Simulation summary

We ran SCAN on Rb2AlGaSiGe (Cm) (remark: doubtful: it includes the strain energy of another functional's geometry) and found that its mixing energy relative to Rb2Ga2SiGe and Rb2Al2SiGe in the P-6m2 structure is 2.013 meV/atom.